DFT results

We ran HSE06 (partly with r2SCAN force constants) + T-matrix and Boltzmann transport on Cl at the C position (ClC) in 3C-silicon carbide (charge state +2, 1 unpaired electron, free-carrier scattering neglected, defect concentration 1 × 10²⁰ cm⁻³) (remark: the same calculation in r2SCAN missed its lab check on dopants that give free carriers; the defect's scattering is probably a little low; leaves out scattering by the defect's spin or reorientation; may not be converged in the phonon mesh; from a small supercell, whose images affect the defect strongly) and found that its k_L (T = 200 K) is 384 W/(m·K), its k_L (T = 400 K) is 193 W/(m·K) and its k_L (T = 600 K) is 135 W/(m·K).